DFT results

Cu2HgSiSeS3 (space group Cm) by GAM => effective mass of electrons 0.15 m_0
Ag2TlPO4 (space group I-42m) by AM05 => effective mass of electrons 0.52 m_0
BaCaCdSe3 (space group Cmcm) by TASK => effective mass of electrons 0.35 m_0
La2I5Br (space group Amm2) by rVV10 => effective mass of electrons 1.45 m_0